Simulation summary

| Compound | Space group | Case | Method | Remark | Result |
|---|---|---|---|---|---|
| Al2B3N5 | R3m | neutral boron-site vacancy (V(B)) (site 3 of 3), 40-atom cell, chemical potentials of the pure elements | rSCAN | doubtful: it includes the strain energy of another functional's geometry | E_form 6.7 eV |
| ordered Ni3Ge0.5Si0.5 | P4/mmm | neutral nickel-site vacancy (V(Ni)) (next to 8 Ni and 4 Si), 32-atom cell, chemical potentials of the pure elements | PET-OMat-S (machine-learned potential) | - | E_form 1.5 eV |
| Mo2S6W | Cm | 2D slab, 2-layer | HSE06@PBE | doubtful | ionisation energy 5.5 eV |
| lithium metaaluminate | P41212 | (001)-oriented surface, thickness t = 14.1 Å | PBEsol+D3 | - | theoretical min. direct gap 3.893 eV |